Formula & System & Method & Remark & Result \\
\hline
a-SiO$_2$ with a free-OH surface coverage of 1.4 groups/nm² & etch step (*O)2SiF2 + HF(g) → (*O)SiF3 + *OH (HF breaking the Si-O back bond; once the site has reacted with 1 HF), fourfold-coordinated Si, initially 1.58/1.58 Å from its F neighbors and 1.59/1.60 Å from its O neighbors, 1.60 Å bond dissociates, 1.45 nm² simulation cell & transition-state theory on rev-vdW-DF2//r2SCAN+rVV10 & r2SCAN+rVV10 missed its lab check on barriers; one patch of a glass that a learned potential made; one site of one small amorphous model; the surface is metastable, as it has a lower form & log10(r/s⁻¹) for barrier crossing per vacant site from the gas at 1 Torr and 25 °C -5.1; log10(r/s⁻¹) for barrier crossing per vacant site from the gas at 1 Torr and 250 °C -1.9; log10(r/s⁻¹) for barrier crossing per vacant site from the gas at 1 Torr and 600 °C -0.1; log base 10 of the per-second reaction rate constant of the adsorbed species at 25 °C -1.7; log base 10 of the per-second reaction rate constant of the adsorbed species at 250 °C 4.2; log base 10 of the per-second reaction rate constant of the adsorbed species at 600 °C 7.3 \\
(0001) face of beta-Si$_3$N$_4$ carrying 6.0 OH and 6.0 NH groups per square nanometer & etch step (*N)2(*NH)Si(OH) + HF(g) → (*N)2SiF(OH)···*NH2 (HF adding across the Si-N back bond (to *NH), with a neighbouring group of the surface as the proton's relay), simulation box with 1.50 nm² in-plane area & transition-state theory on rev-vdW-DF2//r2SCAN+rVV10 & r2SCAN+rVV10 missed its lab check on barriers; the surface is metastable, as it has a lower form & log10(r/s⁻¹) for barrier crossing per vacant site from the gas at 1 Torr and 25 °C -8.2; log10(r/s⁻¹) for barrier crossing per vacant site from the gas at 1 Torr and 250 °C -3.7; log10(r/s⁻¹) for barrier crossing per vacant site from the gas at 1 Torr and 600 °C -1.3; log base 10 of the per-second reaction rate constant of the adsorbed species at 25 °C -6.1; log base 10 of the per-second reaction rate constant of the adsorbed species at 250 °C 1.8; log base 10 of the per-second reaction rate constant of the adsorbed species at 600 °C 6.0 \\
4H-polytype SiC, (0001) surface with bilayer steps, remaining dangling bonds terminated by H & reaction SiF4(g) → SiF3* + F* (dissociative adsorption) at two neighbouring atoms of a step's edge (bare C and bare C), slab model with a 2.62 nm² lateral cell & transition-state theory on rev-vdW-DF2//r2SCAN+rVV10 & r2SCAN+rVV10 missed its lab check on barriers; a barrierless path may exist; a spin crossing wasn't calculated & log10(rate/s⁻¹) per free site from the gas at 1 Torr, 1100 °C -1.1; log10(rate/s⁻¹) per free site from the gas at 1 Torr, 1350 °C -0.4; log10(rate/s⁻¹) per free site from the gas at 1 Torr, 1600 °C 0.1 \\
(111) surface of silicon with every outermost atom terminated by a single hydrogen atom & etch step H2O2(g) → H2O (near the surface, with no covalent bond to it) + O (on a further Si and a further H), with the surface's Si-H parted (the first reaction of H2O2 near the Si-Si back bond of (*Si)Si(OH)3; once the site has reacted with 2 H2O), simulation box with 1.15 nm² in-plane area & transition-state theory on HSE06-D3(BJ)//r2SCAN+rVV10 with a ωB97M-V cluster correction & r2SCAN+rVV10 missed its lab check on barriers; another bond may react more easily & log10(r/s⁻¹) for barrier crossing per vacant site from the gas at 1 Torr and 25 °C -13.7; log10(r/s⁻¹) for barrier crossing per vacant site from the gas at 1 Torr and 250 °C -7.4; log10(r/s⁻¹) for barrier crossing per vacant site from the gas at 1 Torr and 600 °C -3.9; log base 10 of the per-second reaction rate constant of the adsorbed species at 25 °C -10.9; log base 10 of the per-second reaction rate constant of the adsorbed species at 250 °C -1.0; log base 10 of the per-second reaction rate constant of the adsorbed species at 600 °C 4.2 \\
H/Si(001)-(2×1) & reaction SnH4(g) + H* → SnH3* + H2(g) (exchange with a surface group; the two bonds swap partners) at a surface Ge atom next to Ge, slab model with a 2.36 nm² lateral cell & transition-state theory on HSE06-D3(BJ)//r2SCAN+rVV10 & not checked against measurements & log10(rate/s⁻¹) per free site from the gas at 1 Torr, 400 °C -8.4; log10(rate/s⁻¹) per free site from the gas at 1 Torr, 600 °C -5.7; log10(rate/s⁻¹) per free site from the gas at 1 Torr, 800 °C -4.0; log10(rate/s⁻¹) per free site from the gas at 1 Torr, 1000 °C -2.8; log10[k(400 °C)/s⁻¹], starting from the adsorbed state -1.2; log10[k(600 °C)/s⁻¹], starting from the adsorbed state 1.9 \\
fluorinated wurtzite ZnO(10-10) with 11.9 F/nm² & ligand transfer F* + SiCl4 → Cl* + SiFCl3, which hands Cl to a top Zn atom (originally bonded to 4 F and 1 O), periodic surface cell, 1.34 nm² in area & transition-state theory on r2SCAN+rVV10 & this method missed its lab check on barriers; the surface is metastable, as it has a lower form & log10(rate/s⁻¹) per free site, from the gas at 1 Torr and 150 °C -0.1; log10(rate/s⁻¹) per free site, from the gas at 1 Torr and 250 °C 0.1; log10(rate/s⁻¹) per free site, from the gas at 1 Torr and 350 °C 0.3; log10 of the kinetic constant in s⁻¹ for the adsorbed molecule passing over the barrier at 150 °C 5.1; log10 of the kinetic constant in s⁻¹ for the adsorbed molecule passing over the barrier at 250 °C 6.3; log10 of the kinetic constant in s⁻¹ for the adsorbed molecule passing over the barrier at 350 °C 7.2 \\
F-terminated m-HfO$_2$(-111) (18.3 F nm⁻²) & ligand transfer F* + SiCl4 → Cl* + SiFCl3, which hands Cl to a top Hf atom (originally bonded to 5 F and 3 O), periodic surface cell, 1.31 nm² in area & transition-state theory on RPBE//r2SCAN+rVV10 & r2SCAN+rVV10 missed its lab check on barriers; the starting site has a lower form; the surface is metastable, as it has a lower form & log10(rate/s⁻¹) per free site, from the gas at 1 Torr and 150 °C -23.9; log10(rate/s⁻¹) per free site, from the gas at 1 Torr and 250 °C -19.3; log10(rate/s⁻¹) per free site, from the gas at 1 Torr and 350 °C -16.1 \\
otherwise H-passivated C(111) diamond surface & reaction H(g) + CH3* → CH2* + H2(g) (abstraction by a radical) at a surface C atom, H on an adjacent C, 0.88 nm² surface cell & transition-state theory on HSE06-D3(BJ)//r2SCAN+rVV10 with a ωB97M-V cluster correction & r2SCAN+rVV10 missed its lab check on barriers & log10(rate/s⁻¹) per free site from the gas at 1 Torr, 700 °C 2.8; log10(rate/s⁻¹) per free site from the gas at 1 Torr, 900 °C 3.2; log10(rate/s⁻¹) per free site from the gas at 1 Torr, 1100 °C 3.5 \\